Computed values

monoclinic Ca$_5$S$_4$Se (space group C2/m)
functional: MACE-MPA-0+D3(BJ) (machine-learned potential)
bulk modulus: 59 GPa

tetragonal RbKTlFeO$_4$ (space group I$\bar{4}$)
functional: N12
remark: not the ground state
bulk modulus: 44 GPa

Ba3Zn2P4 (space group C2/m)
functional: DFT-PBEsol
bulk modulus: 52 GPa

Cr3B2 (space group P4/mbm)
functional: DFT-PBEsol
bulk modulus: 321 GPa

HfTi2Si3 (space group C2)
functional: SevenNet-0 (machine-learned potential)
bulk modulus: 131 GPa

hexagonal MgRuO$_3$ (space group P6$_3$22)
functional: DFT-r2SCAN
bulk modulus: 139 GPa

monoclinic GaAl$_4$NAs$_4$ (space group Cm)
functional: GFN1-xTB (tight binding)
bulk modulus: 68 GPa

monoclinic Zn$_8$S$_2$TeSe$_5$ (space group Pm)
functional: Stillinger-Weber (force field)
bulk modulus: 78 GPa

monoclinic AgGaSeS (space group Pc)
functional: DFT-PBEsol
bulk modulus: 65 GPa

monoclinic Ag$_2$Al$_2$S$_3$Te (space group C2)
functional: PET-MAD-S 1.6 (machine-learned potential)
bulk modulus: 56 GPa

Mg3Ir2RhGa3 (space group P-62m)
functional: DFT-PBEsol
bulk modulus: 135 GPa

rhombohedral Cd$_4$ZnSSe$_4$ (space group R3m)
functional: DFT-PBEsol
bulk modulus: 55 GPa